Simulation summary

[PBE0-D3(BJ)//ωB97X-D3(BJ)] removal of one hydrogen atom from an isolated HSO2 molecule to leave SO2 (remark: not checked against measurements): bond dissociation energy at 0 K = 0.94 eV
[r2SCAN-D4//ωB97X-D3(BJ)] gas-phase dissociation InMe(hfac) → In(hfac) + CH3, hfac: hexafluoroacetylacetonato (remark: not checked against measurements): bond dissociation energy at 0 K = 0.66 eV
[ωB97M-V//ωB97X-D3(BJ)] gas-phase dissociation Sn(tBu)(NMe2)2 → Sn(tBu)(NMe2) + NMe2 (remark: not checked against measurements): bond dissociation energy at 0 K = 1.19 eV
[PBE0-D3(BJ)//ωB97X-D3(BJ)] removal of one bromine atom from an isolated InBr3(CO) molecule to leave InBr2(CO) (remark: not checked against measurements): bond dissociation energy at 0 K = 3.23 eV
[B2GP-PLYP-D3(BJ)//ωB97X-D3(BJ)] gas-phase dissociation Ge(vinyl)3 → Ge(vinyl)2 + C2H3 (remark: not checked against measurements): bond dissociation energy at 0 K = 2.29 eV
[PBE0-D3(BJ)//ωB97X-D3(BJ)] removal of one chlorine atom from an isolated ZrCl4(AsH3) molecule to leave ZrCl3(AsH3) (remark: not checked against measurements): bond dissociation energy at 0 K = 4.69 eV
[B2GP-PLYP-D3(BJ)//ωB97X-D3(BJ)] gas-phase dissociation GaMe2(OtBu) → GaMe(OtBu) + CH3 (remark: not checked against measurements): bond dissociation energy at 0 K = 3.10 eV
[B2GP-PLYP-D3(BJ)//ωB97X-D3(BJ)] removal of one hydrogen atom from an isolated CF3CH2CH3 molecule to leave CF3CH2CH2, parent molecule: 1,1,1-trifluoropropane (remark: not checked against measurements): bond dissociation energy at 0 K = 4.27 eV
[PBE0-D3(BJ)//ωB97X-D3(BJ)] removal of one fluorine atom from an isolated TaF3(OH) molecule to leave TaF2(OH) (remark: not checked against measurements): bond dissociation energy at 0 K = 5.75 eV
[PBE0-D3(BJ)//ωB97X-D3(BJ)] gas-phase dissociation PPhCl2 → PPhCl + Cl (remark: not checked against measurements): bond dissociation energy at 0 K = 3.23 eV
[r2SCAN-D4//ωB97X-D3(BJ)] the gas-phase dissociation P(CF3)3 → P(CF3)2 + CF3 (remark: not checked against measurements): bond dissociation energy at 0 K = 2.72 eV
[CCSD(T)//ωB97X-D3(BJ)] the gas-phase dissociation SiF2(NHMe) → SiF(NHMe) + F (remark: not checked against measurements): bond dissociation energy at 0 K = 4.47 eV
[B2GP-PLYP-D3(BJ)//ωB97X-D3(BJ)] gas-phase dissociation TiCpBr → TiBr + Cp (remark: not checked against measurements): bond dissociation energy at 0 K = 4.74 eV
[B2GP-PLYP-D3(BJ)//ωB97X-D3(BJ)] gas-phase dissociation Ti(NMe2)3 → Ti(NMe2)2 + NMe2 (remark: not checked against measurements): bond dissociation energy at 0 K = 3.66 eV
[PBE0-D3(BJ)//ωB97X-D3(BJ)] removal of one fluorine atom from an isolated ZnHF molecule to leave ZnH (remark: not checked against measurements): bond dissociation energy at 0 K = 5.30 eV
[B2GP-PLYP-D3(BJ)//ωB97X-D3(BJ)] gas-phase dissociation AsH2(NEtMe) → AsH(NEtMe) + H (remark: not checked against measurements): bond dissociation energy at 0 K = 2.73 eV
[B2GP-PLYP-D3(BJ)//ωB97X-D3(BJ)] gas-phase dissociation GeMe2(CF3) → GeMe2 + CF3 (remark: not checked against measurements; a structure keeps a stray imaginary mode): bond dissociation energy at 0 K = 2.11 eV
[ωB97M-V//ωB97X-D3(BJ)] gas-phase dissociation NiMe2 → NiMe + CH3 (remark: not checked against measurements; a ground state's spin is unsure): bond dissociation energy at 0 K = 1.81 eV
[PBE0-D3(BJ)//ωB97X-D3(BJ)] gas-phase dissociation Si(NMe2)3(NEtMe) → Si(NMe2)3 + NEtMe (remark: not checked against measurements): bond dissociation energy at 0 K = 3.98 eV
[CCSD(T)//ωB97X-D3(BJ)] gas-phase dissociation InMe(nBu) → InMe + nBu (remark: not checked against measurements): bond dissociation energy at 0 K = 0.89 eV
[ωB97M-V//ωB97X-D3(BJ)] removal of one chlorine atom from an isolated SnOCl molecule to leave SnO (remark: not checked against measurements): bond dissociation energy at 0 K = 2.01 eV
[B2GP-PLYP-D3(BJ)//ωB97X-D3(BJ)] gas-phase dissociation Y(iPr-fmd)2 → Y(iPr-fmd) + iPr-fmd, iPr-fmd: N,N'-diisopropylformamidinato (remark: not checked against measurements): bond dissociation energy at 0 K = 4.90 eV
[B2GP-PLYP-D3(BJ)//ωB97X-D3(BJ)] gas-phase dissociation AuMe(PMe3) → Au(PMe3) + CH3 (remark: not checked against measurements): bond dissociation energy at 0 K = 3.25 eV
[PBE0-D3(BJ)//ωB97X-D3(BJ)] gas-phase dissociation BMe2Br → BMe2 + Br (remark: not checked against measurements): bond dissociation energy at 0 K = 4.51 eV
[B2GP-PLYP-D3(BJ)//ωB97X-D3(BJ)] removal of one chlorine atom from an isolated WCl2(OH) molecule to leave WCl(OH) (remark: not checked against measurements; a ground state's spin is unsure): bond dissociation energy at 0 K = 4.23 eV
[r2SCAN-D4//ωB97X-D3(BJ)] the gas-phase dissociation Zn(allyl)Me → ZnMe + allyl (remark: not checked against measurements): bond dissociation energy at 0 K = 2.20 eV
[B2GP-PLYP-D3(BJ)//ωB97X-D3(BJ)] dissociation of gaseous Cr(OH) into Cr and OH (remark: not checked against measurements): bond dissociation energy at 0 K = 3.54 eV
[PBE0-D3(BJ)//ωB97X-D3(BJ)] the gas-phase dissociation SnCl2(NCMe) → SnCl(NCMe) + Cl, NCMe: acetonitrile (remark: not checked against measurements): bond dissociation energy at 0 K = 4.03 eV
[PBE0-D3(BJ)//ωB97X-D3(BJ)] gas-phase dissociation Rh(Me-amd)(C2H4)2 → Rh(C2H4)2 + Me-amd, Me-amd: N,N'-dimethylacetamidinato (remark: not checked against measurements): bond dissociation energy at 0 K = 3.13 eV
[r2SCAN-D4//ωB97X-D3(BJ)] removal of one bromine atom from an isolated TaCl3Br2 molecule to leave TaCl3Br (remark: not checked against measurements): bond dissociation energy at 0 K = 3.09 eV
[CCSD(T)//ωB97X-D3(BJ)] SBr → S + Br (gas phase) (remark: not checked against measurements): bond dissociation energy at 0 K = 2.39 eV
[ωB97M-V//ωB97X-D3(BJ)] gas-phase dissociation SiCpCl3 → SiCpCl2 + Cl (remark: not checked against measurements): bond dissociation energy at 0 K = 4.85 eV